DFT results

compound  system  theory  remark  mixing energy relative to isostructural HfZrS₄ and HfZrSe₄ sheets [meV per atom]
HfZrSe₃S  sheet  PBE  doubtful: it includes the strain energy of another functional's geometry  -0.744